DFT results

According to r²SCAN on HSE06 geometries, the La_Al–La_Al pair in α-aluminum(III) oxide (charge -1, spin 1/2, about C1 symmetry, nucleus: O with 3 Al at 1.79 to 1.98 Å and 1 La at 2.20 Å, 2.2 Å from the atom with the most spin) has a ¹⁷O CQ of 3.75 MHz and a Voronoi atomic spin population ρ of 0.087 electrons. According to r²SCAN on HSE06 geometries, the H_i–Ti_Hf pair in hafnium(IV) oxide (space group Pca21) (charge +2, spin 1/2, about C1 symmetry, nucleus: O with 1 Ti at 1.89 Å and 2 Hf at 2.23 to 2.55 Å, 2.23 Å from the atom with the most spin) (remark: the electron may be partly the host's own) has a ¹⁷O CQ of -6.14 MHz and a Voronoi atomic spin population ρ of 0.439 electrons.